Simulation summary

At the r2SCAN level, one extra Cd atom in TaN (tantalum nitride) in P-6m2 (having taken the site of one Ta, which it pushed off) (remark: a structure wasn't relaxed in its final electronic state) shows a QTAIM atomic charge q(Cd) of 0.30 e, a Cd magnetic moment of 0 Bohr magnetons, a trace of the relaxation volume tensor of 30.1 Å³, a d_min(Cd-N) of 2.14 Å and a d_min(Cd-Ta) of 2.27 Å.
At the harmonic transition-state theory on rev-vdW-DF2 level, the reaction CpH* → (Cp)* + H* on Al/Cu-terminated θ-CuAl2(101) (remark: this method missed its lab check on barriers) shows a log10(k_1/s⁻¹), forward step, T = 200 °C of 10.0, a log10(k_1/s⁻¹), forward step, T = 300 °C of 10.9, a log10(k_1/s⁻¹), forward step, T = 400 °C of 11.5, a base-10 logarithm of the per-site reverse rate constant in s⁻¹ at 300 °C and unit coverages of 5.4 and a log10 of the reactive uptake coefficient per gas-surface collision at T = 300 °C of -1.5.
According to DD-PBE0 on HSE06 geometries, Al on Ge's site next to N on Ge's site in diamond-cubic Ge in Fd-3m (at the measured lattice, charge -1, spin 1/2, about Cs symmetry, nucleus: Ge with 4 Ge at 2.44 to 2.45 Å, 2.45 Å from the atom with the most spin, mean of 2 alike) (remark: this charge is never the stable one; the isotropic part lacks core polarization) has a ⁷³Ge Fermi contact hyperfine interaction of -5.05 MHz and a ⁷³Ge axial hyperfine parameter b (defined by A∥ = a + 2b) of -1.81 MHz.
At the RPBE//r2SCAN+rVV10 level, the ligand transfer F* + SiCl4 → Cl* + SiFCl3, which hands Cl to a top Al atom (originally bonded to 5 F; already with 1 Cl in place of as many F) on five-coordinate site of α-AlF3(01-12) (1.92 nm² cell) (remark: r2SCAN+rVV10 missed its lab check on barriers; a more strongly bound state lies off this path; other bonds change too; the barrier may be largely the molecule's release from another site; the ligand ends on another atom) shows an overall barrier including desorption (largest rise from any state to a later one) of 1.59 eV.
According to PBEsol on HSE06 geometries, the vacancy-Sc pair (V_C–Sc_Si) in 4H-silicon carbide in P63mc (4H polytype, charge 0, spin 1/2, on the hexagonal site of C and the quasi-cubic site of Si, about Cs symmetry, nucleus: Sc with 4 C at 2.13 to 2.91 Å, part of the defect, 2.84 Å from the atom with the most spin) (remark: not checked against measurements) has an e²qQ/h of ⁴⁵Sc of -6.14 MHz.
According to LC-ωPBE-D3(BJ)/SMD//B3LYP-D4 with no outer waters, the aqueous conversion of [MoO(C2H4NO2)(OH)2(H2O)] (distorted octahedral, doublet, ligand bound by 1 amine N and 1 carboxyl O) to [MoO(C2H4NO2)(OH)2] (square pyramidal, doublet, ligand bound by 1 amine N and 1 carboxyl O) (balanced by liquid water; ligand, in any protonation state: glycinate) (remark: not checked against measurements) has a standard free energy change ΔG° at 25 °C of -15.9 kJ mol⁻¹.
At the r2SCAN+rVV10//rev-vdW-DF2 level, Co(acac)2 adsorbed on Si-terminated CoSi2(111) precovered with 4.7 I per nm² (1.49 nm² cell, acac: acetylacetonate) (remark: the same calculation in rev-vdW-DF2 missed its lab check on clean surfaces; may be bound too weakly, as this method favours another spin; it binds differently on the clean surface) shows an adsorption energy relative to that on the clean surface (positive = destabilized) of 1.35 eV.
According to r2SCAN, the N-N pair (N_O–N_O) in m-zirconia (charge +1, at a 3-fold site of O, C1 symmetry, atom: one of the defect's two N, with 1 N, 3 Zr and 3 O as neighbours) has a largest principal self-force constant with all other atoms frozen of 36.7 eV/Å², a second-largest eigenvalue of the single-atom Hessian (all other atoms frozen) of 14.8 eV/Å² and an on-site IFC (softest axis, other atoms fixed) of 10.2 eV/Å².
According to HSE06, O-deficient, Ho-doped monoclinic HfO2 (P21/c), 6.25% of cation sites holding Ho and 1.56% of O sites empty for charge neutrality (stress-free, one quasi-random Hf30Ho2O63 cell) (remark: not checked against measurements) has a smallest pseudocubic lattice constant of 5.160 Å, a second-longest pseudocubic lattice parameter of 5.185 Å and a longest pseudocubic lattice parameter of 5.324 Å.
At the ωB97M-V/SMD//B3LYP-D4 level, H3PO4-assisted hydrolysis of the Si–N bond in the silicon nitride cluster model SiF3-NHSiF3 in aqueous solution (3 further explicit waters, etchant at 1 mol/L, associative path) (remark: this method missed its lab check) shows a ΔE_el(TS4, H transfer) vs. separated reactants of -94.7 kJ mol⁻¹, a ΔE_el for separated reactants → Int4 (adduct) of -95.4 kJ mol⁻¹, an electronic energy of the fifth transition state relative to the separated reactants (Si-O breaks and H transfer) of -44.1 kJ/mol, an electronic energy ΔE of intermediate 5 (adduct) with respect to the free reactants of -64.6 kJ mol⁻¹, a ΔE_el of the sixth saddle point vs. separated reactants, Si-N breaks of -60.4 kJ mol⁻¹ and a ΔE_elec of the product complex vs. separated reactants of -82.3 kJ mol⁻¹.
According to PBEsol on HSE06 geometries, Sc on the Hf site in ordered Hf0.5Zr0.5O2 in Pc (polar orthorhombic phase, Hf and Zr in alternate (001) planes, charge 0, spin 1/2, about C1 symmetry, nucleus: O with 1 Sc at 2.16 Å, 1 Hf at 2.25 Å and 1 Zr at 2.27 Å, with the most spin) (remark: a lower, rearranged state exists) has a ¹⁷O isotropic hyperfine coupling constant of -21.6 MHz, an anisotropic part b of the ¹⁷O hyperfine interaction (A∥ = a_iso + 2b) of -80.8 MHz, a C_Q(¹⁷O) of -8.28 MHz and a ∫(ρ↑ − ρ↓) dV over the atom's Voronoi cell of 0.548 electrons.
According to r2SCAN+rVV10, a slab model of the monoclinic Hf0.5Zr0.5O2 (001) surface (P21/c, free-standing, 6 cation layers) (Hf and Zr in alternate planes, 2×1 cell, bare, doped with 2 Dy for Hf and 1 O vacancy per 53 Å² cell, dopants in the second cation layer at the face with the lower vacuum level before doping) (remark: not checked against measurements) has a solution energy per Dy, taking up bixbyite Dy2O3 and giving off monoclinic HfO2 of 0.480 eV per Dy and a change with doping in E_vac(high) − E_vac(low), with high and low denoting the faces as ranked before doping of -0.61 eV.
According to r2SCAN, a Zn atom (neighbours O at 1.87, 1.94, 2.05 and 2.14 Å; nearest metal Zn at 2.78 Å; 2.74 Å from the defect) at an O vacancy (charge +2; the missing O was bonded to 2 In and 2 Zn; nearest metals In at 2.3 Å, In at 2.5 Å, Zn at 2.5 Å, Zn at 2.7 Å and Zn at 2.8 Å) in a-In–Ga–Zn–O with cation ratio In:Ga:Zn = 5:1:3 (remark: not checked against measurements; a learned potential made the glass; includes a lasting rearrangement of the glass; without the cell's charged background, about 0.2 eV higher per unit of positive charge; with the core hole its sign may differ) has an initial-state ΔBE(Zn 1s) vs. the Zn mean in the defect-free film of 0.45 eV and an initial-state contribution to the Zn 1s binding energy shift, referenced to the same atom with no defect present of 0.57 eV.
According to rev-vdW-DF2, the reaction CH3CH2OH* + O* → CH3CH2O* + OH* on Mo(110) precovered with 10.7 O per nm² (1.12 nm² cell) (remark: the layer has a lower arrangement that the search missed; the layer rearranges into a higher form than its reference, and a lower one may exist) has an O–H distance in the transition state, breaking bond of 1.28 Å, a H-O bond length in the transition state (forming bond) of 1.18 Å, a ν_imag of the transition state (magnitude, slab frozen) of 1031 cm-1, a net QTAIM charge on the adsorbate in the transition state of -1.02 e and a zero-point energy contribution to the forward activation barrier of -0.13 eV.
At the r2SCAN+rVV10 level, the ligand transfer F* + TiCl4 → Cl* + TiFCl3, which hands Cl to a top Hf atom (originally bonded to 5 F and 3 O; already with 2 Cl in place of as many F; already 2.8 Å from its original site) on fluorine-terminated m-HfO2(-111) with a F surface density of 18.3 nm⁻² (1.31 nm² cell) (remark: this method missed its lab check on barriers; a higher saddle may lie on the way; a ligand has nearly transferred in the adsorbed state; a lower path may exist; a more strongly bound state lies off this path; includes a rearrangement after desorption; the barrier may be largely the molecule's release from another site; the starting surface has a lower form; the surface is metastable, as it has a lower form) shows an overall barrier including desorption (largest rise from any state to a later one) of 1.54 eV.
At the r2SCAN-D4/SMD//B3LYP-D4 level, the Sc–O scission reaction between H3PO4 and a water-solvated scandium silicate cluster (Sc(OH)2(H2O)-OSi(OH)3) (3 further explicit waters, etchant at 1 mol/L, a path on which the metal first binds the new group) (remark: this method missed its lab check; includes the metal's uptake of water; the metal may hold too few waters; forms with a further bridge, which can be much lower, were left out) shows a ΔG of the product complex vs. separated reactants (25 °C) of -91.6 kJ mol⁻¹.